Computed values

Crystal  Case  Method  Remark  ε(0/-1) − E_VBM, 4H-SiC [eV]  ε(-1/-2) − E_VBM, 4H-SiC [eV]
a C vacancy near the interface of nitrided SiO2 on the polar faces of 4H-SiC  1.3 Å into the 4H-SiC from interface 1, the Si face, (0001), of 4H-SiC against nitrided SiO2, at a site bonded to 4 Si  TASK  one site in one model; the same calculation in HSE06 missed its lab check  2.61  2.63